Calculated properties

Y2ZnTe4 (Pnma) was studied in DFT-HSE06, where its theoretical E_gap equals 1.7 eV. C5H3CuN5O2 (C2/c) was studied in DFT-HSE06, where its theoretical E_gap equals 3.0 eV.